Ba3Gd4O9 (R3), neutral Gd vacancy (site 1 of 4), 32-atom cell; DFT (PBEsol); average outward breathing displacement of the defect's nearest neighbours 0.318 Å; maximum host-atom displacement 0.879 Å
In2BiSbTe4 (P2/m, monoclinic), neutral Bi vacancy (V_{Bi}), relative to the pure elements, supercell of 32 atoms; PET-OMat-S (machine-learned potential); energy of formation 0.56 eV
Ag2CuSn (Pm, monoclinic), Au-on-Cu substitution (Au_{Cu}) (next to 6 Ag, 2 Cu and 4 Sn), Au doping level: 25%; r2SCAN meta-GGA; lattice parameter along the a axis 5.911 Å; length of lattice vector b 4.643 Å; lattice parameter c 10.35 Å; mean dopant–neighbour distance over the 12 closest atoms 2.931 Å; volume change per atom 2.399 %
In5Ga3P8 (P1, triclinic); HSE06 hybrid DFT; calculated largest gap near EF 1.677 eV; calculated HOMO-LUMO gap 1.677 eV
Hf3Ti3C2N4 (P4mm, tetragonal); DFT (PBEsol); density of states N(E) averaged over approximately EF ± 0.4 eV 0.296 states/eV per atom
TlGeF2Br (P21/m, monoclinic), atomically thin sheet, 3-layer; rVV10 (remark: doubtful: the cell may not be fully relaxed); calculated energy band gap 2.54 eV
Sr2Zn3InGe4 (P-4m2, tetragonal); DFT-LDA (remark: doubtful: it includes the strain energy of another functional's geometry); E_f -0.37 eV per atom
Mg3ZrCu8 (P3m1, trigonal), Zn-on-Cu substitution (Zn_{Cu}) (site 1 of 4), substitution level 1/24; r2SCAN meta-GGA; lattice parameter along the a axis 4.955 Å; lattice parameter c 8.032 Å; mean dopant–neighbour distance over the 6 closest atoms 2.490 Å; volume change per atom 0.432 %
MgSn3O4 (C2/m); HSEsol (remark: doubtful); directionally averaged hole effective mass (harmonic mean) 0.737 mₑ
Fe6Co2N, (101) film, about 8 Å thick (on the ordered crystal's own axes), with Cu for the outermost Co; HSE06 hybrid DFT (remark: doubtful); WF 4.46 eV
Y3Zr2N4 (P-3m1, trigonal), Nb-on-Zr substitution (Nb_{Zr}), substitution level 1/8; HSE06 hybrid DFT; density of states N(E) averaged over approximately EF ± 0.4 eV 0.285 states/eV per atom
perovskite KNiF3 (Pm-3m), Al substituting for Ni, 1 in 6; DFT (PBEsol) (remark: doubtful: the moment doesn't fit the electron count, so bands are partly filled on this k-mesh); M_tot per cell 1.303 μB; largest local magnetic moment (spin contribution) 1.470 μB